Calculated properties

Q: What does DFT (LDA) give for Ge3SSeTe (space group Cm, monoclinic) (remark: doubtful: it includes the strain energy of another functional's geometry)?
A: The formation energy from the elements is -0.2 eV per atom.

Task: estimate the r2SCAN+rVV10 result for the (11-20) surface plane of GeSi5 (space group P3m1, trigonal) (5.9 Å film, hydrogen-capped).
Answer: E_vac − E_CBM 3.2 eV